MnFe<sub>2</sub>Ni (space group P4/mmm), +0.8% (001) biaxial strain by vdW-DF-cx (remark: doubtful) -> net magnetic moment 0.72 μB per atom